DFT results

## zinc-blende SiC, Co at the Si position (CoSi), 3C polytype, charge -1, spin 2, about D2d symmetry, nucleus: C with 4 Si at 1.88 to 1.89 Å, 3.61 Å from the atom with the most spin, mean of 8 alike
r2SCAN on HSE06 geometries results
net spin on the atom (in its Voronoi cell): 0.003 electrons

## baddeleyite-type HfO$_2$, Lu–F complex (LuHf–FO), charge -1, spin 1/2, on the O site with 3 Hf at a mean 2.08 Å, about C1 symmetry, nucleus: Lu with 6 O at 2.14 to 2.32 Å and 1 F at 2.23 Å, part of the defect, 4.22 Å from the atom with the most spin
PBEsol on HSE06 geometries results
net spin on the atom (in its Voronoi cell): 0.001 electrons

## HfZrO$_4$ (space group Pc), Cr at the Hf position (CrHf), polar orthorhombic phase, Hf and Zr in alternate (001) planes, charge -1, spin 3/2, about C1 symmetry, nucleus: O with 1 Cr at 2.00 Å, 1 Hf at 2.03 Å and 1 Zr at 2.15 Å, 2.0 Å from the atom with the most spin
r2SCAN on HSE06 geometries results
net spin on the atom (in its Voronoi cell): 0.016 electrons

## hexagonal La2O3 (space group P-3m1), Y on La's site next to Y on La's site, charge -1, spin 1/2, about C1 symmetry, nucleus: La with 7 O at 2.34 to 2.93 Å, 3.79 Å from the atom with the most spin
PBEsol on HSE06 geometries results
remark: the defect's images may have set the spin's place
net spin on the atom (in its Voronoi cell): 0.081 electrons

## monoclinic ZrO$_2$ (space group P2$_1$/c), Sr at the Zr position (SrZr), charge -1, spin 1/2, about C1 symmetry, nucleus: Sr with 7 O at 2.29 to 2.49 Å, part of the defect, 2.38 Å from the atom with the most spin
PBEsol on HSE06 geometries results
remark: this charge is never the stable one
net spin on the atom (in its Voronoi cell): 0.018 electrons

## wurtzite AlN (space group P63mc), Hf on Al's site next to Si on Al's site, charge +1, spin 1/2, about C1 symmetry, nucleus: Hf with 5 N at 2.02 to 2.76 Å, part of the defect and with the most spin
r2SCAN on HSE06 geometries results
remark: sensitive to the k-mesh
net spin on the atom (in its Voronoi cell): 0.466 electrons

## diamond cubic Si (space group Fd-3m), interstitial Re, charge 0, spin 1/2, about D2 symmetry, nucleus: Si with 4 Si at 2.35 to 2.36 Å, 4.5 Å from the atom with the most spin, mean of 4 alike, the higher in axial coupling's size of 2 such
HSE results
net spin on the atom (in its Voronoi cell): 0.007 electrons
net s spin on the atom (in its PAW sphere): 0.003 electrons
net p spin on the atom (in its PAW sphere): 0.002 electrons

## rutile SnO$_2$ (space group P4$_2$/mnm), Mn at the Sn position (MnSn), charge -1, spin 2, about C2h symmetry, nucleus: Sn with 6 O at 2.01 to 2.09 Å, 3.16 Å from the atom with the most spin, mean of 2 alike
DD-PBE0 on HSE06 geometries results
net spin on the atom (in its Voronoi cell): 0.005 electrons